Simulation summary

Al1 Mn2 Ta1 in Fm-3m, #225 by MACE-MPA-0 (machine-learned potential) → volume 13.5 Å³/atom